- ordered W₀.₅Mo₀.₅Te₂, 2D sheet: PBE electron affinity 3.73 eV
- B₂PN, 2D sheet, -1.6% uniaxial strain along a shortest lattice vector: PBE electron affinity 3.13 eV